Simulation summary

DFT (r2SCAN) predicts that La3Ba on a-SiO2 (remark: a learned potential made the glass) has an effective work function of 2.97 eV and a work function of the parted electrode of 2.29 eV.
r2SCAN+rVV10 gives Pnma BiF3(100) on F-43m InP(111)A, fit 2 a work of separation of 0.844 J/m², a shortest distance across of 2.15 Å and an interface dipole of 0.230 eV.
Experimentally, B4C (R-3m) has a band gap of 2.09 eV (boron carbide, exact stoichiometry not stated; later revised value). hybrid DFT (HSE06) predicts that B4C (Cm) has a computed least direct gap of 4.13 eV.
DFT (r2SCAN) predicts that a film of WSi2 on BeTe (001) has an interface energy of 2.45 J/m².
r2SCAN+rVV10 with HSE06 band edges predicts that GaN (10-10) (P63mc) grown on Na2PtO2 (011) (Immm) has a valence offset (film less substrate) of 0.338 eV and a conduction offset (film less substrate) of 0.349 eV.
r2SCAN+rVV10 with HSE06 band edges predicts that CaF2 (111) (Fm-3m) grown on BiOCl (001) (P4/nmm) has a valence offset (film less substrate) of -1.33 eV and a conduction offset (film less substrate) of 4.80 eV.
DFT (r2SCAN) predicts that Mn4Fe10AlB4 (P-4m2) has a formation energy of -0.17 eV per atom.
r2SCAN+rVV10 with HSE06 band edges gives ZrO2 (100) (P42/nmc) grown on Zn2SnO4 (100) (Imma) [spinel (110)] a valence offset (film less substrate) of -1.39 eV and a conduction offset (film less substrate) of 1.49 eV.
r2SCAN+rVV10 predicts that the ZrC (100) (Fm-3m)/ZnS (110) (F-43m) interface, fit 2 (remark: this method failed a lab check: work of separation) has a work of separation of 0.801 J/m².
r2SCAN+rVV10 predicts that the Li3Sb (100) (Fm-3m)/MgTe2 (100) (Pa-3) interface has a work of separation of 0.850 J/m², a shortest distance across of 2.66 Å and an interface dipole of -2.10 eV.
r2SCAN+rVV10 with HSE06 band edges gives Na (100) (Im-3m) deposited on NaCl (100) (Fm-3m) (remark: this method failed a lab check: a barrier's change between two metals on one substrate) an electron barrier of 1.26 eV and a hole barrier of 5.42 eV.
r2SCAN+rVV10 gives Fd-3m LuRh2(110) on Fm-3m SrO(100), fit 2 (remark: this method failed a lab check: work of separation) a work of separation of 1.76 J/m².